According to rVV10, PdS (P6_3/mmc) has a density of states within about 0.2 eV of the Fermi energy of 0.553 states/eV per atom. At the SOGGA level, Sc4BiTe2Se (I4/mmm) shows a density of states within about 0.2 eV of the Fermi energy of 0.523 states/eV per atom. At the PBEsol level, Ru2CuAl6 (C2/m) (at 2.5 GPa) shows a density of states within about 0.2 eV of the Fermi energy of 0.207 states/eV per atom. According to optB88-vdW, Ru4CoAu4 (I4/mmm) (-1.2% biaxial strain in the (100) plane) has a density of states within about 0.2 eV of the Fermi energy of 1.231 states/eV per atom, a spin polarization ratio near the Fermi energy of -26.18 % and a largest atomic spin magnetic moment of 1.802 μB.